First-principles data

Formula  Case  Theory  Heat of adsorption Q_ads [kJ mol⁻¹]  Intracrystalline diffusion barrier [RT]
STF-framework SiO₂ at a temperature of 284 K and a pressure of 2.2 bar  xenon as the only adsorbate  VASP (rev-vdW-DF2)  26.4  1.55